DFT results

## Fe4Ir in I4/m, No. 87
PBEsol+DMFT results
maximum long-time d-shell magnetic moment in the paramagnetic phase: 1.963 μB
max. instantaneous d moment: 2.441 μB

## Sc2Fe3Ir in R-3m, No. 166, neutral point defect Fe_{Sc}, 24-atom cell
PBEsol+DMFT results
maximum long-time d-shell magnetic moment in the paramagnetic phase: 2.673 μB
max. instantaneous d moment: 2.844 μB

## WFe2Pt3 in P4/mmm
PBEsol+DMFT results
maximum long-time d-shell magnetic moment in the paramagnetic phase: 2.629 μB
max. instantaneous d moment: 2.824 μB

## Rb2NiF4 in I4/mmm, No. 139, point defect Fe_{Ni}, 1 in 4
PBEsol+DMFT results
maximum long-time d-shell magnetic moment in the paramagnetic phase: 3.905 μB
max. instantaneous d moment: 3.917 μB

## Nb4N5 in I4/m
PBEsol+DMFT results
maximum long-time d-shell magnetic moment in the paramagnetic phase: 0.058 μB
max. instantaneous d moment: 1.551 μB
quasiparticle mass enhancement factor m*/m_b: 1.072

## VWMoRu in F-43m, No. 216, (110) surface plane, 4.3 Å film
PBEsol+DMFT results
maximum long-time d-shell magnetic moment in the paramagnetic phase: 0.193 μB
max. instantaneous d moment: 1.870 μB
quasiparticle mass enhancement factor m*/m_b: 1.151

## Y2CoS2Te2O14 in P-1, No. 2, point defect La_{Y}, 1 in 4
PBEsol+DMFT results
maximum long-time d-shell magnetic moment in the paramagnetic phase: 2.863 μB
max. instantaneous d moment: 2.889 μB

## Zr2MoSi2 in P4/mbm
PBEsol+DMFT results
maximum long-time d-shell magnetic moment in the paramagnetic phase: 0.104 μB
max. instantaneous d moment: 1.747 μB
quasiparticle mass enhancement factor m*/m_b: 1.062

## Pd3NiCu2 in P4/mmm, No. 123, (110) surface plane, 4.1 Å film
PBEsol+DMFT results
maximum long-time d-shell magnetic moment in the paramagnetic phase: 0.933 μB
max. instantaneous d moment: 1.047 μB

## CrTiCN in P4mm, No. 99, (110) surface plane, 10.4 Å film
PBEsol+DMFT results
maximum long-time d-shell magnetic moment in the paramagnetic phase: 2.455 μB
max. instantaneous d moment: 2.820 μB

## SrCuTeO6 in P312, No. 149, neutral point defect V_{O}, 27-atom cell
PBEsol+DMFT results
maximum long-time d-shell magnetic moment in the paramagnetic phase: 1.197 μB
max. instantaneous d moment: 1.353 μB

## CV2 in P-3m1, Cl substituting for C, 1 in 9
PBEsol+DMFT results
maximum long-time d-shell magnetic moment in the paramagnetic phase: 0.139 μB
max. instantaneous d moment: 1.828 μB

## Pd3Cd in Pm-3m
PBEsol+DMFT results
maximum long-time d-shell magnetic moment in the paramagnetic phase: 0.045 μB
max. instantaneous d moment: 0.556 μB
quasiparticle mass enhancement factor m*/m_b: 1.067

## TiPtAuCu in I-4m2, No. 119, (100) surface plane, 7.8 Å film
PBEsol+DMFT results
maximum long-time d-shell magnetic moment in the paramagnetic phase: 0.256 μB
max. instantaneous d moment: 1.629 μB
quasiparticle mass enhancement factor m*/m_b: 1.173

## YMn2Ga2C in P4/mmm, No. 123, neutral point defect V_{Ga}, 24-atom cell
PBEsol+DMFT results
maximum long-time d-shell magnetic moment in the paramagnetic phase: 1.902 μB
max. instantaneous d moment: 2.642 μB

## delafossite PdCoO2, point defect Rh_{Pd}, 25% Rh
PBEsol+DMFT results
maximum long-time d-shell magnetic moment in the paramagnetic phase: 0.554 μB
max. instantaneous d moment: 1.416 μB

## Ir2CoPt in P4mm
PBEsol+DMFT results
maximum long-time d-shell magnetic moment in the paramagnetic phase: 0.707 μB
max. instantaneous d moment: 1.622 μB

## GaS in R-3m, No. 166, point defect Ni_{Ga}, 1 in 14
PBEsol+DMFT results
maximum long-time d-shell magnetic moment in the paramagnetic phase: 0.798 μB
max. instantaneous d moment: 1.087 μB

## V4C2PS in P-6m2, neutral V vacancy (site 1 of 2), 32-atom cell
PBEsol+DMFT results
maximum long-time d-shell magnetic moment in the paramagnetic phase: 0.202 μB
max. instantaneous d moment: 1.791 μB

## FeGa in R-3m, No. 166
PBEsol+DMFT results
maximum long-time d-shell magnetic moment in the paramagnetic phase: 1.653 μB
max. instantaneous d moment: 2.244 μB

## Fe13Ge3 in Pm-3m, No. 221, point defect W_{Fe} (site 2 of 4), 1 in 26
PBEsol+DMFT results
maximum long-time d-shell magnetic moment in the paramagnetic phase: 2.472 μB
max. instantaneous d moment: 2.686 μB

## MnCrCo2Ge2 in C2/m, No. 12
PBEsol+DMFT results
maximum long-time d-shell magnetic moment in the paramagnetic phase: 3.197 μB
max. instantaneous d moment: 3.425 μB

## Sr3VN3 in Cmcm, No. 63
PBEsol+DMFT results
maximum long-time d-shell magnetic moment in the paramagnetic phase: 0.000 μB
max. instantaneous d moment: 1.531 μB

## ordered Fe3Sn0.5Si0.5 in P4/mmm, No. 123, point defect Mn_{Fe} (8-fold site), 1 in 24
PBEsol+DMFT results
maximum long-time d-shell magnetic moment in the paramagnetic phase: 2.555 μB
max. instantaneous d moment: 2.939 μB

## Mn2Pd3 in I4/mmm, No. 139, (001) surface plane, 15.5 Å film
PBEsol+DMFT results
remark: not the ground state
maximum long-time d-shell magnetic moment in the paramagnetic phase: 4.040 μB
max. instantaneous d moment: 4.117 μB

## Cu2InO4 in I41/a, No. 88, neutral point defect In_{Cu}, 28-atom cell
PBEsol+DMFT results
maximum long-time d-shell magnetic moment in the paramagnetic phase: 0.595 μB
max. instantaneous d moment: 0.882 μB

## ZrCo4P2 in P42/mnm, No. 136, neutral point defect V_{Zr}, 28-atom cell
PBEsol+DMFT results
maximum long-time d-shell magnetic moment in the paramagnetic phase: 0.241 μB
max. instantaneous d moment: 1.427 μB

## PtNi5 in P4/mmm, No. 123
PBEsol+DMFT results
maximum long-time d-shell magnetic moment in the paramagnetic phase: 0.377 μB
max. instantaneous d moment: 1.056 μB
quasiparticle mass enhancement factor m*/m_b: 2.280

## V8Al4CN3 in P-3m1, No. 164
PBEsol+DMFT results
maximum long-time d-shell magnetic moment in the paramagnetic phase: 0.242 μB
max. instantaneous d moment: 1.840 μB

## CrCo in Pmma, No. 51, (001) surface plane, 12.9 Å film
PBEsol+DMFT results
maximum long-time d-shell magnetic moment in the paramagnetic phase: 1.442 μB
max. instantaneous d moment: 2.585 μB
quasiparticle mass enhancement factor m*/m_b: 1.783

## La2Ni4Sb2CN in C2/m, No. 12
PBEsol+DMFT results
maximum long-time d-shell magnetic moment in the paramagnetic phase: 0.106 μB
max. instantaneous d moment: 1.038 μB
quasiparticle mass enhancement factor m*/m_b: 1.294

## VGaO2 in R-3m, No. 166
PBEsol+DMFT results
maximum long-time d-shell magnetic moment in the paramagnetic phase: 0.978 μB
max. instantaneous d moment: 1.875 μB
quasiparticle mass enhancement factor m*/m_b: 2.440